According to r2SCAN+rVV10, Ac3SnN (Pm-3m) has a colour CIELAB (L*) of 75, a colour CIELAB (a*) of 3, a colour CIELAB (b*) of 0.00 and a colour CIELAB (C*) of 3.
At the r2SCAN+rVV10 level, C14H20Co3N22O10 (P-1, No. 2) shows a calculated least direct gap of 1.50 eV.
At the r²SCAN level, La2NiN3 (Immm, No. 71) shows a resistivity times mean free path along worst axis of 144 ×10⁻¹⁶ Ω m² and a spin polarisation of current of -88 %.
According to r²SCAN, LaMgAl (P-62m, No. 189) has an absorption of a small sphere in water (400 to 700 nm) of 17 μm²/μm³ and an absorption of a small sphere in water (700 to 1350 nm) of 3.4 μm²/μm³.
At the r²SCAN level, Sr2LaCu4O8 (Cmmm, No. 65) shows a largest spin moment within a sphere of 0.48 μB.
According to r2SCAN shifted to the HSE06 gap, K2CaP2O7 (P21/c) has an onset of direct absorption at 1 per μm of 7.90 eV, a calculated onset above band gap of 1.11 eV, an onset of direct absorption at 10 per μm of 8.74 eV, a direct absorption at 589 nm of 0.00 per μm and an efficiency of an ideal solar cell 0.5 μm thick by direct absorption of 0.0 %.
At the r2SCAN + SOC level, BiMg2ScO6 (R3, No. 146) shows a valence spin splitting of 9 meV and a conduction spin splitting of 0.00 meV.
At the r²SCAN level, Na2CuAs (Cmcm) shows an electron density of states mass of 0.49 m_e, an effective density of conduction states at 300 K of 8.6e+18 per cm³, a distance to the next conduction band of 0.01 eV, a hole mass of 0.68 m_e, a hole density of states mass of 0.96 m_e and an effective density of valence states at 300 K of 2.4e+19 per cm³.